When the band of the antisymmetric C-H stretch of CH3 bonded to N (the lower in wavenumber of 2 such; one mode per cell) at the reacting site after the step O-HfCl3* + MeNH2 → O-HfCl2(NHMe)* + HCl (earlier: HfCl4 binds at O-H and loses Cl as HCl) on alpha-cristobalite SiO2 (101) surface carrying 4.9 × 10¹⁴ single silanols/cm² (computational cell 1.6 nm² in area) is calculated with rev-vdW-DF2 (remark: not checked against measurements; the product may have lower forms), the absolute IR intensity A per cell (E-field perpendicular to the surface) is 1.3 km/mol.